r²SCAN gives ZrCo2B2 (I4/mmm) a Zr 4d contribution to N(E_F) in states per eV per Zr atom of 0.41, a Co 3d contribution to N(E_F) in states per eV per Co atom of 0.45 and a B 2p contribution to N(E_F) in states per eV per B atom of 0.12.
r²SCAN predicts that Ba₃LuPd₂O₉ (P6₃/mmc) has a formation energy from the elements of -2.2 eV atom⁻¹.
r2SCAN+rVV10 predicts that Fr(NH₃)₂NH₂ (C222₁) has a principal EFG component V_zz at the Fr site of -21.8 ×10²¹ V/m² and a Fr-site field-gradient asymmetry parameter of 0.98.
r²SCAN gives VRh4Zn2Ga (P4/mmm) a mean Bader effective charge Q_B of V of 1.29 e, a mean Bader effective charge Q_B of Rh of -0.69 e, a mean Bader effective charge Q_B of Zn of 0.42 e and a mean Bader effective charge Q_B of Ga of 0.62 e.
r2SCAN+rVV10 predicts that C₁₈H₁₂CuKN₂O₂ (P1̄) has an energy separation between the two highest valence bands of 0.02 eV.
r²SCAN gives SrCa₂Ga₂ (P4/mbm) a Ga 4s orbital occupancy per atom of 1.5, a centre of gravity of the occupied Ga 4s states with respect to the Fermi energy of -5.79 eV, a Ga 4p orbital occupancy per atom of 3.0 and a centre of gravity of the occupied Ga 4p states with respect to the Fermi energy of -1.34 eV.
r2SCAN+U gives Mg₁₄ZnCrO₁₆ (Pmmm) a C44 of 141 GPa, a C55 of 139 GPa and a C66 of 148 GPa.
r²SCAN predicts that ordered Zr₂.₅Ti₂.₅Ge₃ (Amm2) has a C11 of 280 GPa, a C12 of 45.1 GPa, a C13 of 44.4 GPa, a C22 of 271 GPa, a C23 of 106 GPa and a C33 of 277 GPa.
r²SCAN gives Ag₁₂GaAl₆ (R3̄) a mean Bader basin volume V_Bader of Ag of 18.6 Å³, a mean Bader basin volume V_Bader of Ga of 15.6 Å³ and a mean Bader basin volume V_Bader of Al of 12.4 Å³.
r2SCAN shifted to the HSE06 gap predicts that DyZn₃P₃ (P6₃/mmc) (remark: 4f levels left out) has a computed absorption edge offset above E_g of 1.32 eV, a direct absorption edge (α = 10 μm⁻¹) of 2.35 eV, an absorption coefficient at 589 nm from direct transitions of 1.6 per μm and an ideal solar cell efficiency for a 0.5 μm thick absorber with direct absorption only of 5.2 %.
r²SCAN predicts that LiTlTiO₃ (Cmcm) has a mean Bader effective charge Q_B of Li of 0.91 e, a mean Bader effective charge Q_B of Tl of 0.71 e, a mean Bader effective charge Q_B of Ti of 2.22 e and a mean Bader effective charge Q_B of O of -1.28 e.
r²SCAN predicts that Y4AgS2 (Cmcm) has a formation energy from the elements of -1.4 eV atom⁻¹.